{"formula": "amorphous InGaZnO_x (In/Ga/Zn molar ratio 2/1/2)", "case": "Ga atom (bonded to 4 O; 3.50 Å from the defect) at interstitial H (charge -1; as a hydroxyl; nearest metals Zn at 2.3 Å, Zn at 2.4 Å, In at 2.4 Å, Zn at 2.5 Å and Ga at 3.3 Å)", "xc": "r2SCAN", "remark": "such values missed their lab check; a learned potential made the glass; it may ionize in a larger cell; metals trap two of the electrons, and in HSE06 such forms are almost never as stable as charge +1", "⁷¹Ga quadrupolar coupling constant C_Q [MHz]": -11.1, "η (EFG)": 0.32}